compound & space group & system & theory & remark & result \\
\hline
an As vacancy near the interface of pseudomorphic Al0.25Ga0.75As on GaAs(001) & - & 5.0 Å into the Al0.25Ga0.75As from interface 1, at a site bonded to 1 Al + 3 Ga & HISS & one site in one model; shallow levels aren't counted; the defect moves or rebonds away from this site; includes a wider rearrangement of the stack & stable defect charge at EF − EV = 0, with EV that of GaAs 3 e; q (EF at GaAs CBM) -3 e \\
clean In0.5Ga0.5As(110) with adsorbed SiH3(NiPr2) & - & molecular adsorption, coverage 0.69 nm⁻² & r2SCAN+rVV10 & this method missed its lab check; the alloy is an ordered stand-in & adsorption energy (negative if bound) -0.83 eV \\
amorphous ZrF4 & - & reaction Zr* + 4 F* + 2 CH3OH(g) → Zr vacancy + ZrF2(OCH3)2(g) + 2 HF(g) at a top Zr atom (originally bonded to 6 F), 1.39 nm² cell & ωB97M-V//r2SCAN+rVV10 & r2SCAN+rVV10 missed its lab check on which materials etch; one site of one small amorphous model & ΔE_rxn per atom removed (overall reaction) 3.76 eV \\
AlN(0001) with co-adsorbed H on surrounding sites & - & reaction GaCl(g) + NH2* → NH(GaHCl)* (insertion in a surface bond) at a surface Al atom, H adatoms at 0.75 per surface atom, one of them on an adjacent Al, 1.00 nm² cell & r2SCAN+rVV10 & not checked against measurements; the surface rearranged as it relaxed & adsorption energy before reaction (negative if bound) -2.31 eV \\
gaseous FeI2(CO)3 & - & name: tricarbonyldiiodoiron & G0W0@ωB97X-D3(BJ)//ωB97X-D3(BJ) & not checked against measurements; a ground state's spin is unsure & IE of occupied level 13, numbered from the top with degenerate levels merged 10.9 eV; IE of occupied level 14, numbered from the top with degenerate levels merged 10.9 eV; IE of occupied level 15, numbered from the top with degenerate levels merged 11.4 eV; IE of occupied level 16, numbered from the top with degenerate levels merged 11.8 eV; IE of occupied level 17, numbered from the top with degenerate levels merged 11.9 eV; IE of occupied level 18, numbered from the top with degenerate levels merged 15.8 eV \\
rhombohedral Bi2Se3 & R-3m & Sn on Se's site, on the 6c site with 3 Bi neighbours at a mean 2.85 Å & HSE06 & spin-orbit coupling matters here, and is left out; a charge may not be stable; this method missed its lab check & acceptor ionization energy (0/−) 0.82 eV; acceptor level (0/−) below Ec 0.01 eV; double acceptor level (−/2−) above Ev 0.83 eV; double acceptor level (−/2−) below Ec 0.00 eV \\
clean (001) face of TiSi2 in the C54 structure & - & surface Ti atom (bonded to 8 Si, and to C and Co of the adsorbate; 0.1 Å below the adsorbate-free surface's top heavy atom) beside reacted Co(CO)3(NO) (split into C3CoO3 (on Si and Ti), N (on Si and Ti) and O (on Si and Ti)), surface coverage 0.64 nm⁻² & r2SCAN ΔSCF on r2SCAN+rVV10 geometries & its lab check passed, but had no case like this; the thin slab distorts; the surface is metastable, as it has a lower form; its calibration, in a metal, may not carry over; other products may be lower & EB(Ti 2p3/2) (EF = 0, calibrated to one experimental line) 453.88 eV \\
clean W(110) & - & C atom (in C5H7O2; bonded to H and 2 C, and to W of the surface) of the adsorbed product of the step Cu(acac)2 → Cu(acac)* + acac*, surface coverage 0.88 nm⁻² & r2SCAN on r2SCAN+rVV10 geometries & the product may have lower forms & C Bader charge (ground state) -0.21 e; Bader charge on core-ionised C, counting the hole's positive charge -1.25 e; adsorbate Bader electron gain in the core-hole state (overstates charge transfer) 0.88 \\
Ni_i in amorphous In2O3 & - & total charge +3, sample mean over the set of cells & HSE06 on r2SCAN geometries & not checked against measurements; a learned potential made the glass; a lower path may be missing & activation barrier for moving 10 Å from the ground-state site 2.87 eV \\
amorphous In-Ga oxide (In:Ga = 1:2) & - & O atom (bonded to 3 Ga; 3.99 Å from the defect) at an O vacancy (charge 0; the missing O was bonded to 3 In and 1 Ga; nearest metals In at 1.7 Å, Ga at 2.1 Å, In at 2.3 Å, In at 2.4 Å and Ga at 3.0 Å) & r2SCAN & not checked against measurements; a learned potential made the glass; with the core hole its sign may differ & initial-state O 1s core-level binding energy shift relative to the O average in the defect-free film 0.38 eV; defect-induced initial-state shift in the O 1s binding energy of the same atom -0.05 eV \\
zinc-blende InAs & F-43m & interstitial Zn, charge +2, no free-carrier scattering, 1e20 defects/cm³ & PBEsol (partly with r2SCAN force constants) + T-matrix and Boltzmann transport & the same calculation in r2SCAN missed its lab check on dopants that give free carriers; the defect's scattering is probably a little low; the host's gap nearly or wholly closes in this functional & lattice thermal conductivity κL at room temperature with the defect modeled as a massless force-constant perturbation 13.7 W m⁻¹ K⁻¹ \\
sulfur-doped 2H-MoSe2 (P63/mmc) at a doping level of 6.7×10²⁰ atoms/cm³ (2.08% Se-site substitution) & - & layered crystal in bulk form, neutral dopant superlattice, r2SCAN+rVV10 cell parameters of the undoped host, SOC excluded & r2SCAN on r2SCAN+rVV10 geometries & not checked against measurements & computed intrinsic band gap of the host material 0.998 eV; computed gap between occupied and unoccupied bands of the doped supercell at the sampled k-points 0.999 eV \\
aqueous cleavage of the Ge-O bond of Ge(GeH3)3-OH (a cluster model of germanium) by HF2⁻ & - & extra explicit waters: 3, etchant: 1 M, mechanism: associative & ωB97M-V/SMD//B3LYP-D4 & this method missed its lab check; no saddle was found, so a constrained structure stands in for it; in ωB97M-V/SMD it lies below a neighboring minimum, so is no barrier from that side & free energy of the Ge–F bond-forming transition state TS1 relative to the isolated reactants at 25 °C 37.1 kJ/mol \\
HCHO* → CH2* + O* on acac-precovered Rh(111) (1.9 acac/nm²) & - & 1.57 nm² cell, acac: acetylacetonate & r2SCAN+rVV10//rev-vdW-DF2 & not checked against measurements; the slab's lower magnetic state isn't used & energy of reaction with all species adsorbed separately -0.28 eV \\
beta-Ga2O3 & C2/m & Be on Ga's site next to a vacancy of O, in its lowest form at each charge & r2SCAN & not checked against measurements & lowest eigenvalue of the elastic dipole tensor in charge state -1, with the Fermi level at the VBM (positive for lattice expansion) -12.5 eV; intermediate principal value of the elastic dipole tensor (positive = expansive) for charge state -1, Fermi level at the VBM -2.4 eV; P1 in the -1 charge state for EF = Ev (elastic dipole principal values ordered P1 ≥ P2 ≥ P3, positive for dilatation of the crystal) 2.9 eV \\
near-interface Si dangling-bond defect backed by one Si and two O in SiO2 on Si(001) (model 2) & - & 0.9 Å into the amorphous SiO2 from interface 1, total charge 0, reaction: Si-H → bare Si + H in a nearby bond & HSE06 & one path at one site in one model; the climb out of an intermediate well exceeds this barrier; more than one step, with one saddle converged; this method missed its lab check & ETS − EFS 0.40 eV \\